Computed values

When Lu2TeO6 (space group P212121) is calculated with DFT (r2SCAN), the heat of formation is -2.7 eV per atom. When YTeI (space group C2/m) is calculated with r2SCAN+D4, the heat of formation is -1.6 eV per atom. When CsCu2ICl2 (space group P21/m) is calculated with HSEsol, the heat of formation is -1.1 eV per atom. When SnP2S (space group Pmn21) is calculated with optB86b-vdW, the heat of formation is -0.2 eV per atom. When LaPt2Si2 (space group P4/nmm) is calculated with DFT-PBE, the heat of formation is -1.1 eV per atom. When Sb2Te3 (space group Pmmn) is calculated with r2SCAN+D4, the heat of formation is 0.0 eV per atom. As measured, Sb2Te3 (rhombohedral, R-3m) has a formation enthalpy of -56.5 kJ/mol (298 K). We ran hybrid DFT (HSE06) on kuksite (Pb3Zn3(TeO6)(PO4)2) and found that its heat of formation is -1.7 eV per atom. When Pd6AuBi (space group Fm-3m) is calculated with DFT (r2SCAN), the heat of formation is -0.2 eV per atom. We ran r2SCAN+rVV10 on KSi2N3 (space group P21/c) and found that its heat of formation is -1.1 eV per atom. We ran r2SCAN+rVV10 on K3Na2Se4I (space group R-3m) and found that its heat of formation is -1.2 eV per atom. When Mg2CdZn2Te5 (space group I-4m2) is calculated with HSEsol, the heat of formation is -0.7 eV per atom. When Ti2IrB2 (space group P4/mbm) is calculated with DFT (r2SCAN), the heat of formation is -1.0 eV per atom.